Si0.5Ge0.5(100)-(2×1), with one H on each dimer atom versus amorphous HfO2 with 6.7 OH per nm², initial uptake of tetrakis(dimethylamido)hafnium after the inhibitor butanethiol (100 Pa; a full layer wherever it stays), precursor gas at 10 Pa / transition-state theory on r2SCAN+rVV10 (no better than guessing on published processes) (remark: this method missed its lab check on sticking probabilities; first steps on ideal surfaces, not a film's selectivity; one patch of a glass that a learned potential made; the limits are for a further step that takes 1 s or no time; this approach missed its lab check on selectivity; uptake on H-terminated SiGe may be too low; uptake on HfO2 may be too low) / common logarithm of the uptake rate on H-terminated SiGe normalized to that on HfO2 (lower limit, 150 °C): -2.8 / common logarithm of the uptake rate on H-terminated SiGe normalized to that on HfO2 (lower limit, 250 °C): -3.5 / upper limit at 150 °C of the common logarithm of the rate of uptake on SiGe with H termination normalised to that on HfO2: 1.5 / upper limit at 250 °C of the common logarithm of the rate of uptake on SiGe with H termination normalised to that on HfO2: 2.2